Computed values

thermal ALD of Ir on Ir(111) from Ir(acac)3, then (CH3)3CNH2, doses: 10 Pa for 2 s then 100 Pa for 10 s, with 5 s purges, acac: acetylacetonate
functional: a mean-field microkinetic model on RPBE//rev-vdW-DF2 (worse than guessing on published processes)
remark: this model missed its lab check; the model has no sink for the precursor's carbon, so any that stays limits growth; no growth of Ir, with solid C favoured; that may be false, as this functional puts deposition too far uphill
net Ir growth per cycle (300 °C): 0.00 atoms/nm²
net Ir growth per cycle (400 °C): 0.00 atoms/nm²